Computed values

With ωB97M-V/C-PCM//B3LYP-D4, we obtain for the aqueous cleavage of the Ge-O bond of Ge(OH)3-OSiH3 (a cluster model of SiGe's oxide) by HF with H3O⁺ (3 further explicit waters, etchant at 1 mol/L, its parts already together, associative path) (remark: this method missed its lab check; in ωB97M-V/SMD it lies below a neighboring minimum, so is no barrier from that side) a TS2 free energy referenced to the free reactants (H-transfer step, T = 25 °C) of 28.7 kJ/mol.

Calculations on the cleavage of the Si–H bond in SiH(SiH₃)₂-H (Si cluster model) by aqueous OH⁻ (microsolvated by 2 extra waters, 1 mol/L etchant, associative route) with LC-ωPBE-D3(BJ)/SMD//B3LYP-D4 (remark: this method missed its lab check; no saddle was found, so a constrained structure stands in for it) yield a relative free energy of TS2 at 25 °C (Si-H cleavage, separated reactants taken as zero) of 69.5 kJ/mol.

Calculations on the reaction of H₃O⁺(aq) with the SiO₂ model cluster Si(OH)₂F-OSiH₃ that hydrolyzes the Si–O bond (microsolvated by 6 extra waters, 1 mol/L etchant, associative route) with r²SCAN-D4/SMD//B3LYP-D4 (remark: this method missed its lab check; in ωB97M-V/SMD it lies below a neighboring minimum, so is no barrier from that side; probably too high, as the hydronium must stay beside the bond) yield a TS2 free energy referenced to the free reactants (H-transfer step, T = 25 °C) of 47.8 kJ/mol and a Gibbs energy ΔG of transition state 3 (involving 2 hydrogen transfers) at 25 °C referenced to the reactants at infinite separation of 52.2 kJ/mol.

With r²SCAN-D4/SMD//B3LYP-D4, we obtain for the aqueous cleavage of the Ti-N bond of Ti(NH2)3-NHTi(NH2)3 (a cluster model of a nitrogen-rich nitride of Ti) by H3PO4 (extra explicit waters: 3, etchant: 1 M, path: new group binds to the metal first) (remark: this method missed its lab check; no saddle was found, so a constrained structure stands in for it; includes the metal's uptake of water; the metal may hold too few waters; forms with a further bridge, which can be much lower, were left out) a relative free energy of TS2 at 25 °C (Ti-N cleavage, separated reactants taken as zero) of -398.9 kJ/mol.

Calculations on the aqueous cleavage of the Si-O bond of SiH2(SiH3)-OH (a cluster model of silicon) by HF with H3O⁺ (1 M pre-complexed etchant, +3 explicit H2O, associative route) with ωB97M-V/C-PCM//B3LYP-D4 (remark: this method missed its lab check; no saddle was found, so a constrained structure stands in for it) yield a relative free energy of TS2 at 25 °C (Si-O cleavage, separated reactants taken as zero) of 16.8 kJ/mol.

With ωB97M-V/C-PCM//B3LYP-D4, we obtain for the aqueous cleavage of the B-O bond of [B(OH)F2-OSiH3]⁻ (a cluster model of borosilicate glass) by H3PO4 (3 additional explicit water molecules, 1 M etchant, dissociative pathway) (remark: this method missed its lab check; no saddle was found, so a constrained structure stands in for it) a free energy of the second transition state (formation of the B–O bond) relative to the isolated reactants at 25 °C of 57.6 kJ/mol.

Calculations on the wet-etch step in which aqueous HF cleaves the Si-Si bond of the Si(SiH₃)(SnH₃)(OH)-SiH₃ cluster representing SiGeSn (microsolvated by 3 extra waters, 1 mol/L etchant, associative route) with PBE0-D3(BJ)/SMD//B3LYP-D4 (remark: this method missed its lab check; a structure keeps a stray imaginary mode) yield a TS2 free energy relative to the sum of the isolated reactants (Si-Si breaking, transfer of 2 H, T = 25 °C) of 98.2 kJ/mol.

With ωB97M-V/C-PCM//B3LYP-D4, we obtain for the aqueous cleavage of the Si-Si bond of SiF-Si under the dimer of a nine-atom cage cut from Si(100) and capped with H (a cluster model of silicon) by HF2⁻ (3 further explicit waters, etchant at 1 mol/L, associative path) (remark: this method missed its lab check; no saddle was found, so a constrained structure stands in for it; in ωB97M-V/SMD it lies below a neighboring minimum, so is no barrier from that side) a G(TS2) − G(separated reactants) for the Si–Si bond-breaking step at 25 °C of 56.6 kJ/mol.

Calculations on the aqueous cleavage of the Si-C bond of Si(OH)3-CH3 (a cluster model of a low-k organosilicate) by acid hydrolysis with H3O⁺ (3 further explicit waters, etchant at 1 mol/L, dissociative path) with ωB97M-V/C-PCM//B3LYP-D4 (remark: this method missed its lab check; no saddle was found, so a constrained structure stands in for it; probably too high, as the hydronium must stay beside the bond) yield a free energy of the second transition state (formation of the Si–O bond) relative to the isolated reactants at 25 °C of 131.5 kJ/mol.

With ωB97M-V/SMD//B3LYP-D4, we obtain for the aqueous oxidation of the Si-H bond of Si(SiH3)2F-H (a cluster model of silicon) by HO2⁻ (3 further explicit waters, etchant at 1 mol/L, multistep oxidation) (remark: this method missed its lab check; probably too high, as this functional overestimates saddles with a long O-O bond) a free energy of the second transition state (H–O bond forming, Si–H and O–O bonds breaking, hydrogen transfer) with respect to the isolated reactants at 25 °C of 39.3 kJ/mol.

With LC-ωPBE-D3(BJ)/SMD//B3LYP-D4, we obtain for the aqueous cleavage of the Si-O bond of SiH(OSiH3)2-OSiH3 (a cluster model of hydrogen silsesquioxane) by water (3 further explicit waters, in pure water, associative path) (remark: this method missed its lab check; in ωB97M-V/SMD it lies below a neighboring minimum, so is no barrier from that side) a TS2 free energy referenced to the free reactants (H-transfer step, T = 25 °C) of 75.8 kJ/mol and a relative Gibbs energy of TS3 (Si-O scission and H transfer, 25 °C, separated reactants = 0) of 79.4 kJ/mol.

Calculations on the aqueous cleavage of the Ge-H bond of Ge(GeH3)2F-H (a cluster model of germanium) by OH⁻ (3 further explicit waters, etchant at 1 mol/L, associative path) with PBE0-D3(BJ)/SMD//B3LYP-D4 (remark: this method missed its lab check; no saddle was found, so a constrained structure stands in for it) yield a relative free energy of TS2 at 25 °C (Ge-H cleavage, separated reactants taken as zero) of 93.5 kJ/mol.